Calculated properties

[hybrid DFT (HSE06)] GaAs, Be_Ga–As_Ga complex, net charge 0, electron spin 1/2, roughly Cs local symmetry: net spin on all the As atoms = 0.85 electrons, net spin on all the Be atoms = 0.01 electrons, net spin on all the Ga atoms = 0.14 electrons